Calculations on an O atom (bonded to 1 In, 1 Ga and 1 Zn; 1.97 Å from the defect) at interstitial H (charge -1; as a hydroxyl; nearest metals In at 2.6 Å, Zn at 2.7 Å, In at 2.7 Å, Ga at 3.0 Å and Ga at 3.1 Å) in amorphous InGaZnO4 of low density (4.75 g/cm³) with r2SCAN (remark: not checked against measurements; a learned potential made the glass; metals trap two of the electrons, and in HSE06 such forms are almost never as stable as charge +1; without the cell's charged background, about 0.2 eV higher per unit of positive charge; with the core hole its sign may differ) yield an O 1s binding energy shift without final-state effects, relative to the O average in the defect-free film of 0.13 eV and a ΔEB(O 1s, initial state) with respect to the same site in the defect-free cell of -0.38 eV.